{"compound": "AlN", "space_group": "P6_3mc", "system": "WZ, hydrostatic tensile loading", "method": "r2SCAN meta-GGA", "bond distance r_Al–N (bond with the largest elongation, mean linear strain 10%) [Å]": 2.093, "bond distance r_Al–N (bond with the largest elongation, mean linear strain 12%) [Å]": 2.134, "bond distance r_Al–N (bond with the largest elongation, mean linear strain 13%) [Å]": 2.156, "bond distance r_Al–N (bond with the largest elongation, mean linear strain 13.5%) [Å]": 2.192, "bond distance r_Al–N (bond with the largest elongation, mean linear strain 13.8%) [Å]": 2.230}